Task: estimate the r2SCAN result for RuY2O6 (space group P2_1/c).
Answer: volume per atom 12.4 Å³/atom

Task: estimate the r2SCAN result for MgCu2O4 (space group P2/c) (non-spin-polarized).
Answer: volume per atom 10.9 Å³/atom